{"compound": "CoNi4Cu5", "space_group": "C2/m", "system": "(100) surface, 12.4 Å film", "method": "r2SCAN", "work function [eV]": 4.40}
{"compound": "Pd2AuAg2In2", "space_group": "C2/m", "system": "(100) surface, 9.1 Å film", "method": "r²SCAN+D3(BJ)-ATM", "remark": "doubtful: the cells may differ in a second way, such as a distortion that only some of them made, so their differences needn't come from the stated change", "work function [eV]": 4.17}
{"compound": "Pd3Se", "space_group": "No. 63", "system": "(110)-oriented surface, 13.6 Å film", "method": "r2SCAN", "work function [eV]": 4.86}
{"compound": "CaNi4Ge6", "space_group": "I-42m", "system": "(001) surface, 4.4 Å film", "method": "r²SCAN+rVV10", "work function [eV]": 4.57}
{"compound": "AgIn4", "space_group": "No. 87", "system": "(001)-oriented surface, 9.8 Å film", "method": "optB86b-vdW", "remark": "doubtful: the cells may differ in a second way, such as a distortion that only some of them made, so their differences needn't come from the stated change", "work function [eV]": 4.08}
{"compound": "GaGe2Bi", "system": "(110)-oriented film, about 8 Å thick, with Sb for the outermost Bi", "method": "PBEsol", "work function [eV]": 4.45}
{"compound": "La2Mo2C3", "space_group": "No. 12", "system": "(010)-oriented surface, 5.1 Å film", "method": "r2SCAN", "work function [eV]": 2.85}
{"compound": "Ca3ZnAl3Sn2", "space_group": "No. 189", "system": "(10-10)-oriented surface, 12.6 Å film", "method": "SCAN+rVV10", "work function [eV]": 3.14}